{"formula": "Mn5TeCl9", "sg": "P21212", "case": "transition: Néel", "xc": "r2SCAN linear response, Monte Carlo", "Néel temperature from linear-response theory [K]": 138}
{"formula": "LiCuMn3Te4 (lithium copper manganese telluride)", "sg": "Pna21, orthorhombic", "case": "transition: Néel", "xc": "r2SCAN linear response, Monte Carlo", "Néel temperature from linear-response theory [K]": 193}
{"formula": "CrO5Si2", "sg": "C2/m, monoclinic", "xc": "r2SCAN linear response, Monte Carlo", "Néel temperature from linear-response theory [K]": 154}
{"formula": "orthorhombic O3SrTc", "case": "transition: Néel", "xc": "r2SCAN linear response, Monte Carlo", "Néel temperature from linear-response theory [K]": 793, "expt.": "O3SrTc (perovskite): Néel temperature = 1023 K"}
{"formula": "NiFe2F8 (nickel iron fluoride)", "sg": "C2, monoclinic", "case": "transition: Néel", "xc": "r2SCAN+U linear response, Monte Carlo", "Néel temperature from linear-response theory [K]": 270}